DFT results

rev-vdW-DF2 predicts that AlCl₃ adsorbed on an Al/Ni-terminated NiAl(110) slab already carrying 3.0 Me-amd per nm² (1.64 nm² cell, Me-amd: N,N'-dimethylacetamidinate) has a nearest-neighbour Al_ads–Ni_surf distance of 2.38 Å, a shortest Al-Al bond length at the adsorbate/surface interface of 3.10 Å, a nearest-neighbour Cl_ads–Al_surf distance of 2.61 Å and a longest Al–Cl bond in the adsorbed species of 2.33 Å.